First-principles data

Hf₃CuGa₃ (C2/m) by DFT (r2SCAN) => magnetic moment per atom 0.00 Bohr magnetons per atom
Pm₃Nb₂N₆ (I4/mmm) by DFT (r2SCAN) (remark: 4f moments left out) => magnetic moment per atom 0.00 Bohr magnetons per atom
Y3Ga5O12 (Ia-3d) by DFT (r2SCAN) => magnetic moment per atom 0.00 Bohr magnetons per atom
InRuO₄ (P2/c) by DFT (r2SCAN) => magnetic moment per atom 0.00 Bohr magnetons per atom
TlSeS (C2/c) by r²SCAN+rVV10 => magnetic moment per atom 0.00 Bohr magnetons per atom
Bi₂MnScO₆ (C2/c) by hybrid DFT (HSE06) => magnetic moment per atom 0.00 Bohr magnetons per atom
Ti3MoRh (I4mm) by DFT (r2SCAN) => magnetic moment per atom 0.00 Bohr magnetons per atom
Sc6Au5Cd (Cmmm) by DFT (r2SCAN) => magnetic moment per atom 0.00 Bohr magnetons per atom
Sc₂Al (P6₃/mmc) by revTPSS => magnetic moment per atom 0.00 Bohr magnetons per atom
SrNiF4 (Cmc21) by r²SCAN+U => magnetic moment per atom 0.00 Bohr magnetons per atom
V₆C₅ (P3₁12) by DFT (r2SCAN) => magnetic moment per atom 0.00 Bohr magnetons per atom
Ba₃Pd₇B₂ (R3̄m) by DFT (r2SCAN) => magnetic moment per atom 0.00 Bohr magnetons per atom
TmAu₃Al₇ (R3̄c) by DFT (r2SCAN) (remark: 4f moments left out) => magnetic moment per atom 0.00 Bohr magnetons per atom
Nb2Mn9Ge8 (Pnma) by DFT (r2SCAN) (remark: the magnetic order is undecided) => magnetic moment per atom 0.00 Bohr magnetons per atom
Rh2Ge3 (R-3c) by DFT (r2SCAN) => magnetic moment per atom 0.00 Bohr magnetons per atom
benitoite-type BaSi₄O₉ by r²SCAN+rVV10 => magnetic moment per atom 0.00 Bohr magnetons per atom